Relaxed structures from a DFT study of these cases:
- HfCl4 adsorbed on a full inhibitor layer of butanal (bound by butanal → C4H7O* + ½ H2; 5.6 per nm²) on bare TiN(100)
- the reaction HfCl4 → HfCl3* + Cl* at a full inhibitor layer of butanal (bound by butanal → C4H7O* + ½ H2; 5.6 per nm²) on bare TiN(100)
- the reaction [C4H7O]* + HfCl4 → Cl* + [C4H7O]HfCl3* at a full inhibitor layer of butanal (bound by butanal → C4H7O* + ½ H2; 5.6 per nm²) on bare TiN(100)
- HfCl4 adsorbed on a full inhibitor layer of butanal (bound by butanal → C4H7O* + ½ H2; 5.6 per nm²), less one molecule per cell, on bare TiN(100)
- the reaction [C4H7O]* + HfCl4 → Cl* + [C4H7O]HfCl3* at a full inhibitor layer of butanal (bound by butanal → C4H7O* + ½ H2; 5.6 per nm²), less one molecule per cell, on bare TiN(100)
- the reaction HfCl4 → HfCl4* (between the inhibitors) at a full inhibitor layer of butanal (bound by butanal → C4H7O* + ½ H2; 5.6 per nm²), less one molecule per cell, on bare TiN(100)
- the reaction HfCl4 → HfCl3* + Cl* at a full inhibitor layer of butanal (bound by butanal → C4H7O* + ½ H2; 5.6 per nm²), less one molecule per cell, on bare TiN(100)

They can include metastable forms and reference structures, such as a clean host or a free molecule. Learned potentials proposed many of the starting structures, and made any amorphous part.

A slab (C36Cl4H63HfN80O9Ti80), relaxed in r2SCAN+rVV10 with the first 80 atoms held:
273
Lattice="13.3585 0 0 0 13.3585 0 0 0 30" pbc="T T F"
N 0 0 6
N 6.679 0 6
Ti 4.676 0.668 6
Ti 11.355 0.668 6
N 2.672 1.336 6
N 9.351 1.336 6
Ti 0.668 2.004 6
Ti 7.347 2.004 6
N 5.343 2.672 6
N 12.023 2.672 6
Ti 3.34 3.34 6
Ti 10.019 3.34 6
N 1.336 4.008 6
N 8.015 4.008 6
Ti 6.011 4.676 6
Ti 12.691 4.676 6
N 4.008 5.343 6
N 10.687 5.343 6
Ti 2.004 6.011 6
Ti 8.683 6.011 6
N 0 6.679 6
N 6.679 6.679 6
Ti 4.676 7.347 6
Ti 11.355 7.347 6
N 2.672 8.015 6
N 9.351 8.015 6
Ti 0.668 8.683 6
Ti 7.347 8.683 6
N 5.343 9.351 6
N 12.023 9.351 6
Ti 3.34 10.019 6
Ti 10.019 10.019 6
N 1.336 10.687 6
N 8.015 10.687 6
Ti 6.011 11.355 6
Ti 12.691 11.355 6
N 4.008 12.023 6
N 10.687 12.023 6
Ti 2.004 12.691 6
Ti 8.683 12.691 6
Ti 0 0 8.112
Ti 6.679 0 8.112
N 4.676 0.668 8.112
N 11.355 0.668 8.112
Ti 2.672 1.336 8.112
Ti 9.351 1.336 8.112
N 0.668 2.004 8.112
N 7.347 2.004 8.112
Ti 5.343 2.672 8.112
Ti 12.023 2.672 8.112
N 3.34 3.34 8.112
N 10.019 3.34 8.112
Ti 1.336 4.008 8.112
Ti 8.015 4.008 8.112
N 6.011 4.676 8.112
N 12.691 4.676 8.112
Ti 4.008 5.343 8.112
Ti 10.687 5.343 8.112
N 2.004 6.011 8.112
N 8.683 6.011 8.112
Ti 0 6.679 8.112
Ti 6.679 6.679 8.112
N 4.676 7.347 8.112
N 11.355 7.347 8.112
Ti 2.672 8.015 8.112
Ti 9.351 8.015 8.112
N 0.668 8.683 8.112
N 7.347 8.683 8.112
Ti 5.343 9.351 8.112
Ti 12.023 9.351 8.112
N 3.34 10.019 8.112
N 10.019 10.019 8.112
Ti 1.336 10.687 8.112
Ti 8.015 10.687 8.112
N 6.011 11.355 8.112
N 12.691 11.355 8.112
Ti 4.008 12.023 8.112
Ti 10.687 12.023 8.112
N 2.004 12.691 8.112
N 8.683 12.691 8.112
Ti 4.674 0.648 10.217
Ti 11.363 0.675 10.223
N 2.674 1.336 10.221
N 9.352 1.335 10.245
Ti 0.658 1.972 10.206
Ti 7.352 2.027 10.213
N 5.344 2.665 10.241
N 12.021 2.677 10.231
Ti 3.361 3.355 10.195
Ti 10.011 3.353 10.225
N 1.33 4.008 10.234
Ti 6.015 4.672 10.241
Ti 12.661 4.694 10.22
Ti 2.031 6.025 10.233
Ti 8.708 6.001 10.236
N 0.001 6.681 10.245
Ti 4.672 7.344 10.233
Ti 11.341 7.359 10.238
Ti 0.651 8.682 10.233
Ti 7.352 8.704 10.236
Ti 3.368 10.02 10.229
Ti 10.024 9.997 10.224
N 1.338 10.68 10.237
Ti 6.003 11.332 10.218
Ti 12.683 11.36 10.229
N 10.683 12.02 10.238
Ti 2.004 12.68 10.215
Ti 8.678 12.672 10.22
N 6.681 13.356 10.234
N 8.013 4.012 10.272
N 4.016 5.345 10.262
N 10.69 5.35 10.271
N 6.689 6.682 10.27
N 2.671 8.023 10.259
N 9.344 8.011 10.275
N 5.348 9.341 10.274
N 12.023 9.353 10.273
N 8.016 10.687 10.267
N 4.009 12.021 10.261
N 0 13.351 10.265
Ti 6.674 0.004 12.208
Ti 2.67 1.328 12.197
Ti 12.057 2.67 12.234
Ti 1.346 4.006 12.209
Ti 0.019 6.678 12.247
Ti 1.331 10.691 12.215
Ti 10.69 12.039 12.224
N 4.676 0.674 12.323
N 11.345 0.674 12.323
Ti 9.338 1.338 12.301
N 0.683 2.009 12.298
N 7.323 1.979 12.286
Ti 5.326 2.671 12.299
N 3.312 3.315 12.254
N 10.046 3.339 12.29
N 6.035 4.67 12.34
N 12.717 4.669 12.337
N 8.677 5.987 12.296
Ti 6.675 6.665 12.299
N 4.68 7.314 12.306
N 11.366 7.355 12.335
Ti 2.683 8.003 12.333
N 0.682 8.691 12.338
N 7.327 8.694 12.295
N 3.324 10.037 12.289
N 10.021 10.035 12.302
N 6.004 11.368 12.32
N 12.695 11.371 12.341
N 2.004 12.692 12.305
N 8.686 12.708 12.313
Ti 3.989 5.326 12.435
N 2.003 6.001 12.366
Ti 13.35 0.015 12.501
Ti 8.01 3.986 12.457
Ti 10.692 5.328 12.546
Ti 9.365 8.025 12.478
Ti 5.35 9.354 12.462
Ti 8.018 10.702 12.535
Ti 4.008 12.044 12.525
Ti 12.031 9.358 12.565
O 4.052 4.921 14.335
O 9.087 8.003 14.319
O 5.027 9.214 14.344
O 0.034 0.236 14.385
O 8.17 3.564 14.374
O 10.678 5.36 14.382
O 12.021 9.454 14.389
O 7.941 10.838 14.366
O 3.872 12.138 14.396
H 0.204 7.344 14.544
H 11.938 2.395 14.621
H 7.908 0.916 14.724
C 9.07 2.678 14.741
H 3.562 6.973 14.731
C 8.912 1.321 14.812
H 3.494 2.345 14.785
C 4.851 3.962 14.77
C 3.823 9.071 14.849
H 1.9 12.528 14.82
H 10.926 0.537 14.854
C 4.53 2.651 14.936
H 7.749 5.761 14.876
C 3.088 7.926 14.937
H 10.045 3.11 14.995
H 5.867 4.267 15.031
C 7.982 7.851 15.03
H 1.225 5.964 15.078
H 6.209 11.648 15.12
C 0.25 1.278 15.184
C 12.858 2.39 15.216
C 7.309 6.694 15.219
H 3.383 9.988 15.243
H 9.666 12.729 15.206
C 2.862 12.264 15.263
C 9.975 0.407 15.375
H 5.387 0.729 15.376
C 0.784 6.917 15.376
H 11.304 7.048 15.353
C 7.222 11.326 15.378
H 12.965 4.479 15.463
C 10.795 6.093 15.489
H 7.62 8.767 15.5
C 12.126 10.155 15.518
H 12.934 10.894 15.527
H 6.43 2.118 15.722
H 1.123 1.178 15.835
C 5.4 1.754 15.765
H 5.273 6.269 15.77
C 1.866 7.894 15.816
H 1.444 8.9 15.921
H 1.894 3.612 16.127
C 13.076 3.584 16.084
C 6.196 6.635 16.223
H 0.066 6.729 16.176
H 10.513 9.263 16.489
H 5.977 7.649 16.571
C 11.319 9.99 16.573
C 7.677 11.387 16.636
C 2.949 12.045 16.583
C 10.32 5.732 16.686
C 1.047 3.626 16.82
H 12.252 3.666 16.806
H 9.764 4.801 16.783
H 2.186 7.592 16.823
H 8.678 11.012 16.843
C 10.225 0.622 16.866
H 0.874 12.358 16.887
H 10.487 1.668 17.045
H 3.907 11.767 17.018
H 6.822 4.731 17.069
H 11.051 0.002 17.215
C 4.92 1.757 17.22
H 3.895 1.388 17.288
H 9.327 0.376 17.44
H 1.122 4.539 17.414
C 6.557 5.736 17.408
H 5.934 12.329 17.379
H 1.159 2.781 17.502
C 1.754 12.087 17.48
H 4.945 2.772 17.622
H 11.193 7.399 17.649
H 12.28 11.481 17.736
H 5.55 1.124 17.848
C 6.851 11.882 17.773
C 10.514 6.58 17.899
C 11.483 10.74 17.853
H 1.56 11.077 17.867
H 7.419 6.131 17.951
H 5.722 5.646 18.108
H 10.569 11.304 18.076
H 9.564 7.05 18.191
H 1.969 0.716 18.335
H 5.914 9.994 18.285
H 7.379 12.683 18.306
C 1.891 13.038 18.668
H 12.017 5.33 18.85
C 6.503 10.775 18.771
H 12.702 9.263 18.884
Cl 8.337 2.826 18.987
C 11.064 5.804 19.094
C 11.793 9.844 19.054
H 10.977 9.142 19.24
H 7.409 10.31 19.167
H 2.785 12.811 19.253
H 1.026 12.963 19.331
H 10.366 5.016 19.392
Cl 12.129 2.148 19.463
H 5.93 11.167 19.615
H 11.216 6.455 19.957
H 11.93 10.443 19.957
Hf 9.983 1.793 20.234
Cl 9.563 12.892 20.438
Cl 9.878 2.691 22.345

A slab (C36Cl4H63HfN80O9Ti80), relaxed in r2SCAN+rVV10 with the first 80 atoms held:
273
Lattice="13.3585 0 0 0 13.3585 0 0 0 30" pbc="T T F"
N 0 0 6
N 6.679 0 6
Ti 4.676 0.668 6
Ti 11.355 0.668 6
N 2.672 1.336 6
N 9.351 1.336 6
Ti 0.668 2.004 6
Ti 7.347 2.004 6
N 5.343 2.672 6
N 12.023 2.672 6
Ti 3.34 3.34 6
Ti 10.019 3.34 6
N 1.336 4.008 6
N 8.015 4.008 6
Ti 6.011 4.676 6
Ti 12.691 4.676 6
N 4.008 5.343 6
N 10.687 5.343 6
Ti 2.004 6.011 6
Ti 8.683 6.011 6
N 0 6.679 6
N 6.679 6.679 6
Ti 4.676 7.347 6
Ti 11.355 7.347 6
N 2.672 8.015 6
N 9.351 8.015 6
Ti 0.668 8.683 6
Ti 7.347 8.683 6
N 5.343 9.351 6
N 12.023 9.351 6
Ti 3.34 10.019 6
Ti 10.019 10.019 6
N 1.336 10.687 6
N 8.015 10.687 6
Ti 6.011 11.355 6
Ti 12.691 11.355 6
N 4.008 12.023 6
N 10.687 12.023 6
Ti 2.004 12.691 6
Ti 8.683 12.691 6
Ti 0 0 8.112
Ti 6.679 0 8.112
N 4.676 0.668 8.112
N 11.355 0.668 8.112
Ti 2.672 1.336 8.112
Ti 9.351 1.336 8.112
N 0.668 2.004 8.112
N 7.347 2.004 8.112
Ti 5.343 2.672 8.112
Ti 12.023 2.672 8.112
N 3.34 3.34 8.112
N 10.019 3.34 8.112
Ti 1.336 4.008 8.112
Ti 8.015 4.008 8.112
N 6.011 4.676 8.112
N 12.691 4.676 8.112
Ti 4.008 5.343 8.112
Ti 10.687 5.343 8.112
N 2.004 6.011 8.112
N 8.683 6.011 8.112
Ti 0 6.679 8.112
Ti 6.679 6.679 8.112
N 4.676 7.347 8.112
N 11.355 7.347 8.112
Ti 2.672 8.015 8.112
Ti 9.351 8.015 8.112
N 0.668 8.683 8.112
N 7.347 8.683 8.112
Ti 5.343 9.351 8.112
Ti 12.023 9.351 8.112
N 3.34 10.019 8.112
N 10.019 10.019 8.112
Ti 1.336 10.687 8.112
Ti 8.015 10.687 8.112
N 6.011 11.355 8.112
N 12.691 11.355 8.112
Ti 4.008 12.023 8.112
Ti 10.687 12.023 8.112
N 2.004 12.691 8.112
N 8.683 12.691 8.112
Ti 4.671 0.649 10.221
Ti 11.365 0.668 10.225
N 2.674 1.336 10.228
N 9.351 1.333 10.246
Ti 0.661 1.97 10.213
Ti 7.35 2.025 10.217
N 5.344 2.666 10.244
N 12.021 2.675 10.228
Ti 3.361 3.355 10.2
Ti 10.003 3.352 10.216
N 1.33 4.007 10.235
Ti 6.015 4.671 10.243
Ti 12.661 4.692 10.212
Ti 2.035 6.024 10.233
Ti 8.706 6.002 10.232
N 0.001 6.682 10.243
Ti 4.674 7.345 10.233
Ti 11.337 7.363 10.229
Ti 0.652 8.686 10.228
Ti 7.355 8.704 10.238
Ti 3.368 10.019 10.226
Ti 10.024 9.999 10.226
N 1.339 10.681 10.235
Ti 6.004 11.33 10.218
Ti 12.683 11.36 10.227
N 10.682 12.02 10.239
Ti 1.998 12.684 10.219
Ti 8.678 12.673 10.221
N 6.679 13.356 10.236
N 8.011 4.012 10.271
N 4.017 5.345 10.264
N 10.689 5.35 10.267
N 6.69 6.682 10.272
N 2.671 8.022 10.252
N 9.343 8.012 10.275
N 5.348 9.341 10.278
N 12.024 9.353 10.272
N 8.017 10.687 10.269
N 4.008 12.023 10.262
N -0.001 13.352 10.266
Ti 6.673 0.003 12.211
Ti 2.664 1.329 12.207
Ti 12.04 2.666 12.21
Ti 1.346 4.014 12.211
Ti 0.011 6.681 12.227
Ti 1.329 10.695 12.213
Ti 10.69 12.039 12.225
N 4.672 0.674 12.327
N 11.35 0.677 12.337
Ti 9.336 1.335 12.305
N 0.675 2.011 12.333
N 7.325 1.98 12.297
Ti 5.332 2.674 12.305
N 3.312 3.318 12.261
N 10.047 3.34 12.273
N 6.04 4.672 12.337
N 12.716 4.667 12.326
N 8.68 5.987 12.296
Ti 6.68 6.667 12.297
N 4.682 7.318 12.303
N 11.37 7.356 12.325
Ti 2.678 7.995 12.328
N 0.681 8.685 12.341
N 7.328 8.694 12.306
N 3.322 10.041 12.266
N 10.023 10.035 12.301
N 6.007 11.363 12.314
N 12.694 11.364 12.325
N 2.002 12.693 12.312
N 8.686 12.709 12.316
Ti 3.991 5.331 12.437
N 1.996 6.002 12.377
Ti 13.352 0.014 12.547
Ti 8.017 3.988 12.459
Ti 10.693 5.33 12.526
Ti 9.375 8.024 12.484
Ti 5.344 9.354 12.473
Ti 8.015 10.701 12.535
Ti 4.006 12.041 12.526
Ti 12.036 9.356 12.57
O 4.089 4.946 14.338
O 9.136 7.978 14.328
O 0.026 0.059 14.405
O 8.225 3.587 14.369
O 10.767 5.352 14.356
O 4.928 9.219 14.353
O 12.014 9.451 14.394
O 7.943 10.839 14.364
O 3.945 12.08 14.375
C 9.134 2.699 14.715
C 3.676 9.058 14.727
H 7.967 0.932 14.8
C 8.97 1.348 14.835
H 3.563 2.374 14.792
H 13.081 2.683 14.84
C 4.9 4.003 14.774
H 3.554 6.95 14.786
C 3.001 7.879 14.848
C 4.597 2.688 14.937
H 10.131 3.115 14.906
H 7.764 5.76 14.918
H 11.029 0.774 14.984
H 5.911 4.323 15.037
C 8.03 7.848 15.044
H 3.138 9.984 14.95
H 1.029 7.059 15.079
H 9.89 12.798 15.112
C 7.338 6.706 15.245
H 6.256 11.697 15.162
H 11.631 6.948 15.311
H 2.717 0.012 15.397
C 10.065 0.483 15.404
H 5.506 0.787 15.385
H 1.133 8.775 15.428
C 7.257 11.322 15.398
C 0.205 0.748 15.525
C 11.193 5.957 15.462
C 1.668 7.826 15.541
H 7.677 8.776 15.498
C 12.076 10.162 15.52
H 12.744 11.029 15.48
C 3.362 12.492 15.497
C 0.032 2.069 15.689
C 5.475 1.81 15.778
H 6.496 2.202 15.758
H 5.283 6.334 15.754
H 0.757 4.715 16.184
C 6.201 6.69 16.225
H 0.496 0.133 16.381
H 2.157 3.675 16.489
H 5.993 7.717 16.542
H 10.713 9.008 16.602
C 11.385 9.864 16.628
C 11.081 5.417 16.683
H 4.177 11.023 16.738
C 7.729 11.308 16.652
C 3.531 11.897 16.686
H 10.586 4.452 16.782
H 8.716 10.881 16.819
C 10.148 0.569 16.925
C 1.175 3.971 16.869
C 0.237 2.771 16.99
C 1.846 7.496 17.023
H 6.759 4.793 17.124
H 2.42 6.575 17.144
H 10.348 1.597 17.236
C 4.962 1.787 17.22
H 3.914 1.483 17.254
H 10.946 13.292 17.311
H 9.208 0.254 17.383
H 12.631 3.126 17.376
C 6.51 5.811 17.437
H 0.884 7.369 17.524
H 2.395 8.299 17.52
H 6.027 12.263 17.488
H 0.623 2.058 17.727
H 5.039 2.783 17.662
H 12.002 7.051 17.673
H 2.284 13.253 17.745
H 5.533 1.09 17.836
H 1.316 4.459 17.835
H 1.196 10.955 17.782
H 12.212 11.465 17.751
C 6.946 11.777 17.829
C 11.551 6.087 17.929
C 11.509 10.639 17.898
C 2.858 12.341 17.941
H 7.367 6.196 17.994
H 5.655 5.754 18.115
H 10.547 11.102 18.155
H 5.989 9.89 18.295
H 12.343 5.489 18.4
H 7.518 12.542 18.376
H 9.651 6.945 18.531
C 1.943 11.261 18.518
H 3.611 12.612 18.694
H 2.517 10.372 18.791
C 6.611 10.637 18.793
Cl 8.081 2.809 18.921
C 10.424 6.291 18.942
H 12.932 9.325 18.885
C 11.958 9.779 19.08
H 7.52 10.134 19.132
H 9.95 5.339 19.195
H 11.244 8.974 19.263
H 1.423 11.611 19.413
H 6.077 11.002 19.673
H 10.798 6.736 19.866
H 12.033 10.375 19.992
Cl 9.57 13.072 20.523
Hf 7.984 1.376 20.717
Cl 5.869 0.472 20.875
Cl 8.416 2.579 22.629

A slab (C36H63N80O9Ti80), relaxed in r2SCAN+rVV10 with the first 80 atoms held:
268
Lattice="13.3585 0 0 0 13.3585 0 0 0 27.5" pbc="T T F"
N 0 0 6
N 6.679 0 6
Ti 4.676 0.668 6
Ti 11.355 0.668 6
N 2.672 1.336 6
N 9.351 1.336 6
Ti 0.668 2.004 6
Ti 7.347 2.004 6
N 5.343 2.672 6
N 12.023 2.672 6
Ti 3.34 3.34 6
Ti 10.019 3.34 6
N 1.336 4.008 6
N 8.015 4.008 6
Ti 6.011 4.676 6
Ti 12.691 4.676 6
N 4.008 5.343 6
N 10.687 5.343 6
Ti 2.004 6.011 6
Ti 8.683 6.011 6
N 0 6.679 6
N 6.679 6.679 6
Ti 4.676 7.347 6
Ti 11.355 7.347 6
N 2.672 8.015 6
N 9.351 8.015 6
Ti 0.668 8.683 6
Ti 7.347 8.683 6
N 5.343 9.351 6
N 12.023 9.351 6
Ti 3.34 10.019 6
Ti 10.019 10.019 6
N 1.336 10.687 6
N 8.015 10.687 6
Ti 6.011 11.355 6
Ti 12.691 11.355 6
N 4.008 12.023 6
N 10.687 12.023 6
Ti 2.004 12.691 6
Ti 8.683 12.691 6
Ti 0 0 8.112
Ti 6.679 0 8.112
N 4.676 0.668 8.112
N 11.355 0.668 8.112
Ti 2.672 1.336 8.112
Ti 9.351 1.336 8.112
N 0.668 2.004 8.112
N 7.347 2.004 8.112
Ti 5.343 2.672 8.112
Ti 12.023 2.672 8.112
N 3.34 3.34 8.112
N 10.019 3.34 8.112
Ti 1.336 4.008 8.112
Ti 8.015 4.008 8.112
N 6.011 4.676 8.112
N 12.691 4.676 8.112
Ti 4.008 5.343 8.112
Ti 10.687 5.343 8.112
N 2.004 6.011 8.112
N 8.683 6.011 8.112
Ti 0 6.679 8.112
Ti 6.679 6.679 8.112
N 4.676 7.347 8.112
N 11.355 7.347 8.112
Ti 2.672 8.015 8.112
Ti 9.351 8.015 8.112
N 0.668 8.683 8.112
N 7.347 8.683 8.112
Ti 5.343 9.351 8.112
Ti 12.023 9.351 8.112
N 3.34 10.019 8.112
N 10.019 10.019 8.112
Ti 1.336 10.687 8.112
Ti 8.015 10.687 8.112
N 6.011 11.355 8.112
N 12.691 11.355 8.112
Ti 4.008 12.023 8.112
Ti 10.687 12.023 8.112
N 2.004 12.691 8.112
N 8.683 12.691 8.112
Ti 4.671 0.65 10.221
Ti 11.365 0.669 10.226
N 2.674 1.336 10.227
N 9.352 1.333 10.248
Ti 0.661 1.969 10.213
Ti 7.351 2.025 10.217
N 5.344 2.665 10.244
N 12.02 2.674 10.228
Ti 3.361 3.355 10.199
Ti 10.004 3.352 10.216
N 1.33 4.007 10.235
Ti 6.014 4.672 10.242
Ti 12.661 4.691 10.212
Ti 2.036 6.023 10.233
Ti 8.706 6.003 10.231
N 0.002 6.681 10.242
Ti 4.673 7.345 10.232
Ti 11.336 7.363 10.228
Ti 0.653 8.686 10.227
Ti 7.355 8.705 10.238
Ti 3.368 10.018 10.225
Ti 10.023 9.999 10.227
N 1.339 10.681 10.234
Ti 6.005 11.33 10.219
Ti 12.683 11.36 10.227
N 10.682 12.02 10.239
Ti 1.998 12.684 10.219
Ti 8.678 12.673 10.222
N 6.68 13.356 10.236
N 8.011 4.012 10.27
N 4.017 5.345 10.263
N 10.689 5.35 10.266
N 6.689 6.683 10.27
N 2.67 8.022 10.252
N 9.344 8.013 10.274
N 5.349 9.341 10.277
N 12.023 9.353 10.27
N 8.017 10.687 10.269
N 4.008 12.022 10.261
N -0.001 13.351 10.266
Ti 6.672 0.003 12.21
Ti 2.664 1.328 12.205
Ti 12.04 2.665 12.211
Ti 1.346 4.014 12.211
Ti 0.012 6.68 12.226
Ti 1.329 10.695 12.212
Ti 10.691 12.038 12.225
N 4.672 0.674 12.326
N 11.35 0.677 12.343
Ti 9.339 1.334 12.308
N 0.675 2.01 12.332
N 7.325 1.979 12.296
Ti 5.331 2.674 12.304
N 3.312 3.318 12.26
N 10.048 3.34 12.275
N 6.038 4.672 12.336
N 12.716 4.667 12.327
N 8.68 5.988 12.295
Ti 6.679 6.667 12.296
N 4.682 7.318 12.304
N 11.37 7.356 12.325
Ti 2.679 7.995 12.328
N 0.681 8.685 12.34
N 7.328 8.694 12.307
N 3.323 10.041 12.267
N 10.022 10.036 12.303
N 6.006 11.363 12.315
N 12.694 11.364 12.326
N 2.001 12.693 12.311
N 8.686 12.709 12.317
Ti 3.991 5.33 12.438
N 1.996 6.002 12.379
Ti 13.352 0.013 12.547
Ti 8.017 3.991 12.451
Ti 10.694 5.332 12.525
Ti 9.373 8.025 12.484
Ti 5.346 9.355 12.472
Ti 8.015 10.704 12.543
Ti 4.005 12.041 12.525
Ti 12.036 9.354 12.567
O 4.083 4.941 14.339
O 9.136 7.973 14.328
O 0.024 0.056 14.407
O 8.221 3.596 14.36
O 10.765 5.359 14.355
O 4.936 9.219 14.353
O 12.017 9.447 14.391
O 7.94 10.845 14.37
O 3.94 12.086 14.373
C 9.122 2.708 14.721
C 3.685 9.062 14.73
H 7.949 0.946 14.777
C 8.952 1.358 14.839
H 3.565 2.361 14.809
H 13.093 2.687 14.79
C 4.898 3.997 14.77
H 3.556 6.954 14.792
C 4.598 2.682 14.942
H 10.115 3.122 14.935
C 3.006 7.886 14.854
H 5.912 4.317 15.021
H 7.8 5.743 14.958
C 8.02 7.84 15.029
H 3.15 9.99 14.951
H 10.999 0.787 15.122
H 1.032 7.072 15.09
H 6.263 11.702 15.188
H 9.853 12.812 15.208
C 7.353 6.689 15.259
H 11.646 6.957 15.294
H 2.715 0.038 15.375
H 5.519 0.783 15.361
H 1.141 8.791 15.424
H 7.636 8.772 15.445
C 7.25 11.291 15.42
C 10.01 0.503 15.486
C 0.189 0.763 15.518
C 11.184 5.979 15.456
C 1.672 7.841 15.546
C 12.069 10.171 15.509
H 12.72 11.05 15.457
C 3.353 12.514 15.486
C 0.022 2.087 15.656
H 6.526 2.2 15.677
C 5.509 1.808 15.75
H 5.3 6.287 15.761
H 0.791 4.72 16.08
C 6.207 6.675 16.228
H 0.463 0.16 16.388
H 2.163 3.674 16.472
H 5.974 7.706 16.513
H 10.737 8.998 16.607
C 11.39 9.869 16.623
C 11.031 5.467 16.684
H 4.148 11.05 16.744
C 7.699 11.195 16.678
C 3.51 11.929 16.681
C 1.174 3.998 16.807
H 10.508 4.518 16.784
H 8.672 10.733 16.835
C 0.214 2.817 16.943
C 9.984 0.632 17.01
C 1.848 7.524 17.031
C 5.08 1.791 17.219
H 6.817 4.824 17.195
H 2.424 6.606 17.162
H 4.046 1.458 17.321
H 10.171 1.669 17.301
H 12.607 3.197 17.299
H 9.012 0.338 17.41
H 10.75 0.005 17.47
C 6.525 5.842 17.471
H 0.886 7.399 17.532
H 2.394 8.333 17.522
H 6.037 12.191 17.54
H 5.152 2.796 17.641
H 0.574 2.117 17.705
H 11.965 7.094 17.677
H 12.179 11.504 17.721
H 2.278 13.308 17.726
H 5.71 1.122 17.809
H 1.289 4.521 17.758
H 1.153 11.027 17.763
C 11.485 6.144 17.932
C 11.505 10.657 17.885
C 6.899 11.604 17.869
C 2.836 12.388 17.929
H 7.356 6.278 18.028
H 5.66 5.777 18.135
H 5.771 9.761 18.08
H 10.531 11.088 18.151
H 12.25 5.534 18.432
H 9.606 7.078 18.48
C 1.9 11.324 18.503
H 7.495 12.255 18.52
C 6.421 10.399 18.684
H 3.587 12.648 18.686
H 2.459 10.427 18.781
C 10.332 6.384 18.909
H 12.975 9.381 18.852
H 7.266 9.787 19.01
H 9.806 5.45 19.124
C 11.997 9.817 19.065
H 11.303 9 19.269
H 1.38 11.684 19.394
H 5.869 10.712 19.572
H 10.688 6.793 19.856
H 12.081 10.421 19.97
